Calculated properties

According to ωB97M-V//r2SCAN+rVV10, diethylzinc adsorbed on a full inhibitor layer of (dimethylamino)trimethylsilane (bound by SiMe3(NMe2) + H* → SiC3H9* + C2H7N; 2.8 per nm²) on amorphous SiO2 with 4.1 OH per nm² (1.45 nm² cell) (remark: not checked against measurements; one patch of a glass that a learned potential made; the slab has a lower form) has a molecular ΔE_ads (negative for binding) of -0.63 eV.